Formula & Space group & System & Theory & Result \\
\hline
Co$_{2}$Ga$_{3}$Sr & Cmcm, no. 63 & - & DFT-r2SCAN & lattice constant a 10.11 Å; lattice constant b 7.613 Å; lattice constant c 5.231 Å \\
AsI$_{6}$MnTl & P312, no. 149 & - & DFT-PBEsol & mean electron effective mass 0.71 electron masses \\
CoPt3 & Pm-3m & (111) surface, 11.1 Å film & SCAN+rVV10 & density of states within about 0.2 eV of the Fermi level 0.760 states/eV per atom; spin polarisation near the Fermi level -2.53 %; largest spin moment on one atom 2.319 μB \\
B$_{2}$Mo$_{3}$ & P4/mbm, no. 127 & zinc substitutional on molybdenum (6-fold site), 1 in every 18 substituted & DFT-r2SCAN & lattice constant a 5.998 Å; lattice constant c 3.154 Å; mean distance from the doped site to its 6 nearest neighbours 2.394 Å; change in volume per atom -0.157 % \\